* hydroxylated alpha-Al₂O₃ (0001) carrying 15.3 × 10¹⁴ bridging OH/cm², band of the C-H stretch of CH bonded to two C and Ru (5 modes per cell) at the reacting site after the step O-H* + RuCp2 → O-Ru(C5H5)* + CpH, in-plane cell area of 1.4 nm²: PBEsol (remark: such values missed their lab check in r2SCAN+rVV10; the product may have lower forms) harmonic wavenumber (intensity-weighted mean) 3118 cm-1
* amorphous InGaZnO₄ slab bearing 6.9 OH per square nanometer of surface, band of the bend of OH bonded to Ga and In (the highest in wavenumber of 3 such; one mode per cell) at the reacting site after the step O-H* + O-AlCl2* → (O)2AlCl* + HCl (earlier: AlCl3 monomer binds at O-H and loses Cl as HCl), in-plane cell area of 1.2 nm²: PBEsol (remark: such values missed their lab check in r2SCAN+rVV10; one small patch, and a learned potential made the glass; other bonds also changed, which the equation doesn't show; the product may have lower forms) harmonic wavenumber 1242 cm-1
* wurtzite GaN (P6₃mc, no. 186), Mn substituting for Ga paired with an interstitial Be atom (Mn_Ga–Beᵢ), charge +2, Cs symmetry, local vibrational mode: the 3rd highest of 7, mostly of atoms other than the defect's Be, in a phonon gap: r2SCAN (remark: its lab check passed, but had no case like this) harmonic wavenumber 516 cm-1
* α-cristobalite SiO2(101) with 4.9 single silanols per nm², band of the Si-O stretch of OH bonded to Si (the higher in wavenumber of 2 such; one mode per cell) at the reacting site before the step Zn-O-H* + Hf(NMe2)4 → Zn-O-Hf(NMe2)3* + HNMe2 (earlier: ZnMe2 binds at O-H and loses Me as CH4, then H2O replaces the grafted group's Me with OH, releasing CH4), 1.6 nm² cell: PBEsol (remark: such values missed their lab check in r2SCAN+rVV10) harmonic wavenumber 971 cm-1
* bare Si₀.₇₅Ge₀.₂₅(001)-2×1, band of the Si-H stretch of SiH bonded to three Si (one mode per cell) at the reacting site after the step PH3(g) → PH2* + H* (at the two atoms of one dimer (bare Si and bare Si)), in-plane cell area of 2.4 nm²: PBEsol (remark: the product may have lower forms) harmonic wavenumber 2098 cm-1
* ZrSiO4 (I41/amd), La on Zr's site next to interstitial H, charge 0, C1 symmetry, local vibrational mode: the 3rd highest of 4, mostly of atoms other than the defect's H, in a phonon gap: HSE06 at r²SCAN's lattice (remark: its lab check passed, but had no case like this) harmonic wavenumber (96-site cell, one k-point) 784 cm-1
* cubic Y₂O₃, Si substituting for Y paired with Si substituting for Y (SiY–SiY), charge +2, C1 symmetry, local vibrational mode: the 3rd highest of 8: PBEsol at r²SCAN's lattice (remark: its lab check passed, but had no case like this) harmonic wavenumber 758 cm-1
* hydroxylated (001)-oriented monoclinic HfO₂ surface with 7.6 × 10¹⁴ bridging OH/cm², gain peak (mostly the O-H stretch of OH bonded to two Hf) in the infrared difference spectrum (after less before, reacting groups only, field normal to the surface, 20 cm-1 line width) of the step O-H* + MoO2Cl2 → O-MoO2Cl* + HCl, in-plane cell area of 1.1 nm²: r²SCAN+rVV10 (remark: such values missed their lab check in r2SCAN+rVV10; the product may have lower forms) harmonic wavenumber 3836 cm-1
* hydrogen-terminated silicon (100)-(2×1) with one hydrogen atom at each end of every dimer, gain peak (mostly the umbrella of CH3 bonded to C) in the infrared difference spectrum (after less before, reacting groups only, field normal to the surface, 20 cm-1 line width) of the step Si-H* + Ir(acac)3 → Si-Ir(acac)2* + Hacac, in-plane cell area of 1.2 nm²: r²SCAN+rVV10 (remark: the product may have lower forms) harmonic wavenumber 1373 cm-1
* zinc blende InP (F4̄3m, no. 216), Be substituting for In paired with O substituting for P (BeIn–OP), charge +2, Cs symmetry, local vibrational mode: the 3rd highest of 8 found about its light atoms, an asymmetric P-Be-P stretch: r2SCAN harmonic wavenumber 568 cm-1, harmonic wavenumber (64-site cell, one k-point) 585 cm-1
* 4H-SiC, Mg substituting for Si paired with S substituting for C (MgSi–SC), 4H polytype, charge 0, C3v symmetry, local vibrational mode: the highest of 3, mostly of atoms other than the defect's Mg, 2-fold degenerate: PBEsol at r²SCAN's lattice (remark: may lie within the host's longitudinal optical band) harmonic wavenumber 964 cm-1
* hydroxylated hexagonal La₂O₃(0001) at a coverage of 10.0 OH per nm², band of the symmetric La-O stretch of OH bonded to Hf and two La (mixed with the skeletal bend at Hf bonded to three Cl and three O; one mode per cell) at the reacting site before the step O-HfCl3* + H2O → O-HfCl2(OH)* + HCl (earlier: HfCl4 binds at O-H and loses Cl as HCl), in-plane cell area of 1.2 nm²: rev-vdW-DF2 (remark: such values missed their lab check in r2SCAN+rVV10; one of several forms of this termination; less sure, as it couples to atoms that were held) harmonic wavenumber 304 cm-1